DFT results

## hexagonal SnZnTb (space group P6$_3$/mmc, no. 194), (10-10) surface, 0.5 Tb (out of 2 Tb) termination above Zn (out of ZnSn), Sn (out of ZnSn), 1.5 Tb (out of 2 Tb) and ZnSn
r2SCAN meta-GGA results
surface energy: 1.4 J/m²

## Y3InO6 (space group R-3), (10-11) surface, ending in half a plane of In over YO
r2SCAN meta-GGA results
surface energy: 2.0 J/m²

## orthorhombic BaP$_{10}$ (space group Cmc2$_1$, no. 36), (110) surface, P termination above P and P
r2SCAN meta-GGA results
surface energy: 0.6 J/m²

## tetragonal ZnAg$_2$Sr$_5$ (space group I4/mcm, no. 140), (001) surface, a half layer of Zn termination above 2 Sr
r2SCAN meta-GGA results
surface energy: 0.5 J/m²

## tetragonal Nb$_5$Te$_4$ (space group I4/m, no. 87), (110) surface, Te termination above Nb
r2SCAN meta-GGA results
surface energy: 0.4 J/m²

## rhombohedral CrMn$_3$O$_6$ (space group R-3, no. 148), (01-12) surface, O termination above O and Mn
r²SCAN+U results
surface energy: 1.3 J/m²

## triclinic ordered GeSe$_{0.25}$S$_{0.75}$ (space group P-1, no. 2), (-112) surface, 2 S termination above Se
r²SCAN+rVV10 results
surface energy: 0.4 J/m²

## YCrO4F (space group C2/m), (110) surface, ending in half a plane of O over half a plane of O and Cr
r2SCAN meta-GGA results
surface energy: 0.7 J/m²

## YOF (space group P21/c), (111) surface, ending in F over O
r2SCAN meta-GGA results
surface energy: 0.9 J/m²

## NiBi (space group Cmcm), (001) surface, ending in NiBi over NiBi
r2SCAN meta-GGA results
surface energy: 0.8 J/m²

## monoclinic In$_3$Sc$_2$YTe$_6$ (space group C2/m, no. 12), (001) surface, a half layer of In termination above 3 Te
r²SCAN+rVV10 results
surface energy: 0.3 J/m²

## monoclinic Ba$_6$Te$_2$Se$_3$S (space group C2/m, no. 12), (512) surface, Ba$_2$TeSe (out of Ba$_6$Te$_2$Se$_3$S) termination above Ba$_4$TeSe$_2$S (out of Ba$_6$Te$_2$Se$_3$S) and Ba$_6$Te$_2$Se$_3$S
r²SCAN+rVV10 results
surface energy: 0.6 J/m²